{"formula": "Ga2NP", "sg": "Amm2", "xc": "vdW-DF-C09", "remark": "doubtful: it relaxed to a cell whose proportions differ from the given one's by over 8%", "density of states within about 0.4 eV of the Fermi energy [states/eV per atom]": 0.107}
{"formula": "ZrTa5C6", "sg": "P2/m", "xc": "WC", "density of states within about 0.4 eV of the Fermi energy [states/eV per atom]": 0.307}
{"formula": "zeta-Mn2N", "sg": "Pbcn", "case": "+2.4% uniaxial strain along [001]", "xc": "DFT (PBE)", "density of states within about 0.4 eV of the Fermi energy [states/eV per atom]": 0.752, "spin polarisation near the Fermi level [%]": 3.09, "largest single-site spin moment (m_max) [μB]": 1.914, "strain energy per atom [meV atom⁻¹]": 3.957, "stress along the uniaxial loading direction (positive for tension) [GPa]": 5.646, "measured": "unstrained Mn2N (orthorhombic, Pbcn): ordered moment = 1.6 μB (for Mn, 120 K)"}
{"formula": "ordered Ta0.5Nb0.5C", "sg": "P-6", "xc": "AM05", "density of states within about 0.4 eV of the Fermi energy [states/eV per atom]": 0.582}
{"formula": "TiVS4", "sg": "P-3m1", "xc": "DFT (PBE)", "density of states within about 0.4 eV of the Fermi energy [states/eV per atom]": 0.427, "spin polarisation near the Fermi level [%]": 19.62, "largest single-site spin moment (m_max) [μB]": 0.773}
{"formula": "Pt6Si5", "sg": "P2_1/m", "case": "ε_[010] = -2%, uniaxial", "xc": "SCAN", "density of states within about 0.4 eV of the Fermi energy [states/eV per atom]": 0.143}
{"formula": "FePtNi6", "sg": "Cmcm", "xc": "WC", "density of states within about 0.4 eV of the Fermi energy [states/eV per atom]": 1.179, "spin polarisation near the Fermi level [%]": -50.48, "largest single-site spin moment (m_max) [μB]": 2.862}
{"formula": "ZrNb5N6", "sg": "R32", "xc": "PW91", "density of states within about 0.4 eV of the Fermi energy [states/eV per atom]": 0.289}
{"formula": "SbBN2", "sg": "Cmm2", "xc": "r2SCAN+rVV10", "density of states within about 0.4 eV of the Fermi energy [states/eV per atom]": 0.322}
{"formula": "B2NAs", "sg": "Pm", "xc": "DFT (PBEsol)", "density of states within about 0.4 eV of the Fermi energy [states/eV per atom]": 0.138}
{"formula": "HfZr4V2N7", "sg": "Cm", "case": "ε_biax = -2% in the (001) plane", "xc": "DFT (PBEsol)", "density of states within about 0.4 eV of the Fermi energy [states/eV per atom]": 0.397, "strain energy per atom [meV atom⁻¹]": 16.35, "average in-plane stress (tensile positive) [GPa]": -12.19}
{"formula": "rhenium ditelluride", "sg": "Pa-3", "xc": "r2SCAN meta-GGA", "remark": "doubtful", "density of states within about 0.4 eV of the Fermi energy [states/eV per atom]": 0.957}
{"formula": "Mg10Al3Sn", "sg": "Cm", "xc": "DFT (PBE)", "density of states within about 0.4 eV of the Fermi energy [states/eV per atom]": 0.348}
{"formula": "Ru2Ir3Si10", "sg": "I4/mmm", "case": "on the lattice of Ru2Co3Si10", "xc": "DFT-LDA", "density of states within about 0.4 eV of the Fermi energy [states/eV per atom]": 0.376}
{"formula": "Pt8In2Bi", "sg": "P4/mmm", "xc": "DFT (PBE)", "density of states within about 0.4 eV of the Fermi energy [states/eV per atom]": 0.498}
{"formula": "VTaGe4", "sg": "Pmc2_1", "case": "under uniaxial strain of +2% in the [001] direction, other dimensions fixed", "xc": "r2SCAN meta-GGA", "density of states within about 0.4 eV of the Fermi energy [states/eV per atom]": 0.541, "strain energy per atom [meV atom⁻¹]": 4.572, "stress along the uniaxial loading direction (positive for tension) [GPa]": 4.842}
{"formula": "Ti2Nb3VN6", "sg": "Cm", "xc": "DFT (PBEsol)", "density of states within about 0.4 eV of the Fermi energy [states/eV per atom]": 0.475, "largest single-site spin moment (m_max) [μB]": 0.000}
{"formula": "Ba3Fe2O5Se", "sg": "P4/mmm", "case": "on the lattice of Ba3Fe2O5Te", "xc": "r2SCAN+rVV10", "density of states within about 0.4 eV of the Fermi energy [states/eV per atom]": 0.237, "spin polarisation near the Fermi level [%]": -48.89, "largest single-site spin moment (m_max) [μB]": 3.912}
{"formula": "Ba2LaFe3O9", "sg": "P-3m1", "case": "ε_[11-20] = +2%, uniaxial", "xc": "DFT (PBE)", "density of states within about 0.4 eV of the Fermi energy [states/eV per atom]": 0.293, "spin polarisation near the Fermi level [%]": -38.54, "largest single-site spin moment (m_max) [μB]": 2.847}
{"formula": "PbGe5", "sg": "C2/m", "case": "-1.5% uniaxial strain along [100]", "xc": "DFT (PBE)", "density of states within about 0.4 eV of the Fermi energy [states/eV per atom]": 0.218, "stress along the uniaxial loading direction (positive for tension) [GPa]": -1.147}
{"formula": "ordered Ta1.6Nb0.4B", "sg": "C2/m", "case": "same cell size and shape as Ta8Nb2C5", "xc": "DFT (PBE)", "density of states within about 0.4 eV of the Fermi energy [states/eV per atom]": 0.566}
{"formula": "WMo2ReS8", "sg": "P-6m2", "case": "ε_biax = -1.2% in the (0001) plane", "xc": "PBE+D3(BJ)", "density of states within about 0.4 eV of the Fermi energy [states/eV per atom]": 0.240, "strain energy per atom [meV atom⁻¹]": 3.663, "average in-plane stress (tensile positive) [GPa]": -2.760}
{"formula": "TaW2Mo3N6", "sg": "P3m1", "case": "+0.75% biaxial strain in the (11-20) plane", "xc": "DFT (PBEsol)", "density of states within about 0.4 eV of the Fermi energy [states/eV per atom]": 0.684, "strain energy per atom [meV atom⁻¹]": 1.660, "average in-plane stress (tensile positive) [GPa]": 2.985}
{"formula": "TaW2MoS8", "sg": "P-6m2", "case": "+0.5% biaxial strain in the (0001) plane", "xc": "PBE+D3(BJ)", "density of states within about 0.4 eV of the Fermi energy [states/eV per atom]": 0.174, "strain energy per atom [meV atom⁻¹]": 0.648, "average in-plane stress (tensile positive) [GPa]": 1.409}
{"formula": "RuNiSi4", "sg": "C2/m", "xc": "DFT-LDA", "density of states within about 0.4 eV of the Fermi energy [states/eV per atom]": 0.262}
{"formula": "fcc nickel", "case": "ferromagnetic order", "xc": "DFT (PBEsol)", "density of states within about 0.4 eV of the Fermi energy [states/eV per atom]": 1.476, "spin polarisation near the Fermi level [%]": -71.05, "largest single-site spin moment (m_max) [μB]": 0.708, "measured": "Ni (fcc, Fm-3m): ordered moment = 0.6 μB (for Ni, 0 K, neutron diffraction)"}
{"formula": "Mn5C2", "sg": "C2/c", "case": "ε_biax = -1.5% in the (001) plane", "xc": "DFT (PBEsol)", "density of states within about 0.4 eV of the Fermi energy [states/eV per atom]": 1.115, "strain energy per atom [meV atom⁻¹]": 7.746, "average in-plane stress (tensile positive) [GPa]": -8.597}
{"formula": "iron disilicide", "sg": "Fmmm", "xc": "DFT (PBEsol)", "density of states within about 0.4 eV of the Fermi energy [states/eV per atom]": 0.476, "largest single-site spin moment (m_max) [μB]": 0.976}
{"formula": "HfZr2N3", "sg": "P2/m", "case": "-0.75% biaxial strain in the (001) plane", "xc": "r2SCAN meta-GGA", "density of states within about 0.4 eV of the Fermi energy [states/eV per atom]": 0.301, "strain energy per atom [meV atom⁻¹]": 1.971, "average in-plane stress (tensile positive) [GPa]": -3.544}
{"formula": "TiTaSi2", "sg": "Pmm2", "case": "2.5 GPa", "xc": "r2SCAN+SOC", "density of states within about 0.4 eV of the Fermi energy [states/eV per atom]": 0.482}
{"formula": "PdNi7Si8", "sg": "Pm", "case": "+0.5% biaxial strain in the (010) plane", "xc": "DFT (PBE)", "density of states within about 0.4 eV of the Fermi energy [states/eV per atom]": 0.306, "strain energy per atom [meV atom⁻¹]": 0.078, "average in-plane stress (tensile positive) [GPa]": 0.279}
{"formula": "PdO8ICl", "sg": "R3", "xc": "rVV10", "remark": "doubtful", "density of states within about 0.4 eV of the Fermi energy [states/eV per atom]": 0.477}